Calculated properties

Crystal & System & Method & Remark & BE(Cl 2p3/2) + Φ(adsorbate-free surface) − BE(Cl 2p3/2, Cl bonded to Sn in SnCl$_{4}$ gas) [eV] \\
\hline
adsorbate-free (111) surface of CoSi$_{2}$ with Si/Co/Si as its top three atomic layers & Cl atom (in Cl2Sn; bonded to Sn, and to Si of the surface; one of 2 alike) of reacted SnCl4 (split into Cl2Sn (on Co and Si) and 2 × Cl (on Co and Si)), surface coverage 0.91 nm⁻² & RPBE ΔSCF on r2SCAN+rVV10 geometries & not checked against measurements; other products may be lower & -2.44 \\